First-principles data

| crystal | symmetry | method | result |
|---|---|---|---|
| Ir4Pt5 | I4/mmm | r2SCAN | a-axis length 8.286 Å; unit-cell edge length c 3.889 Å |
| hexagonal Mg3Zr4 intermetallic | P63/m, No. 176 | r2SCAN | a-axis length 8.563 Å; unit-cell edge length c 5.005 Å; mass density 4.575 g/cm^3; average nearest-neighbor distance 3.113 Å; shortest interatomic distance d_min 3.111 Å |